Within DFT-PBEsol, Pt_Si in TaSi₂ (tantalum disilicide) (P6₂22) (remark: not checked against measurements) is found to have a formation energy relative to that of Pt's most stable site (extreme Ta-rich limit, where a native defect costs no energy) of 0.00 eV, a formation energy relative to that of Pt's most stable site (extreme Si-rich limit, where a native defect costs no energy) of 2.84 eV and a formation energy relative to that of Pt's most stable site (chemical potentials midway between their two extremes) of 0.00 eV.
Within DFT (r2SCAN), Pt_Si in ZrSi₂ (zirconium disilicide) (Cmcm) (Si 4c site with nearest-neighbor Si at 2.60 Å) (remark: not checked against measurements) is found to have a formation energy relative to that of Pt's most stable site (extreme Zr-rich limit, where a native defect costs no energy) of 0.00 eV, a formation energy relative to that of Pt's most stable site (extreme Si-rich limit, where a native defect costs no energy) of 0.79 eV and a formation energy relative to that of Pt's most stable site (chemical potentials midway between their two extremes) of 0.00 eV.
Within RPBE, Pt_Al in CuAl₂ (copper dialuminide) (I4/mcm) (remark: not checked against measurements) is found to have a formation energy relative to that of Pt's most stable site (extreme Cu-rich limit, where a native defect costs no energy) of 0.46 eV, a formation energy relative to that of Pt's most stable site (extreme Al-rich limit, where a native defect costs no energy) of 1.60 eV and a formation energy relative to that of Pt's most stable site (chemical potentials midway between their two extremes) of 1.03 eV.
Pt_Al in NiAl (nickel monoaluminide) (Pm3̄m) was studied in DFT (r2SCAN) (remark: not checked against measurements), where its formation energy relative to that of Pt's most stable site (extreme Ni-rich limit, where a native defect costs no energy) equals 0.03 eV, its formation energy relative to that of Pt's most stable site (extreme Al-rich limit, where a native defect costs no energy) equals 2.08 eV and its formation energy relative to that of Pt's most stable site (chemical potentials midway between their two extremes) equals 1.05 eV.
Within DFT (r2SCAN), Pt_Ti in TiSi₂ (titanium disilicide) (Fddd) (a < b < c axis setting) (remark: not checked against measurements) is found to have a formation energy relative to that of Pt's most stable site (extreme Ti-rich limit, where a native defect costs no energy) of 1.38 eV, a formation energy relative to that of Pt's most stable site (extreme Si-rich limit, where a native defect costs no energy) of 0.00 eV and a formation energy relative to that of Pt's most stable site (chemical potentials midway between their two extremes) of 0.00 eV.
Pt_Si in VSi₂ (vanadium disilicide) (P6₂22) was studied in DFT (r2SCAN) (remark: not checked against measurements), where its formation energy relative to that of Pt's most stable site (extreme V-rich limit, where a native defect costs no energy) equals 0.00 eV, its formation energy relative to that of Pt's most stable site (extreme Si-rich limit, where a native defect costs no energy) equals 4.03 eV and its formation energy relative to that of Pt's most stable site (chemical potentials midway between their two extremes) equals 1.40 eV.
Pt_Ni in Ni₂Si (dinickel silicide) (Pnma) (4c nickel site, first neighbor a silicon atom 2.32 Å away) was studied in RPBE (remark: not checked against measurements), where its formation energy relative to that of Pt's most stable site (extreme Ni-rich limit, where a native defect costs no energy) equals 0.00 eV, its formation energy relative to that of Pt's most stable site (extreme Si-rich limit, where a native defect costs no energy) equals 0.00 eV and its formation energy relative to that of Pt's most stable site (chemical potentials midway between their two extremes) equals 0.00 eV.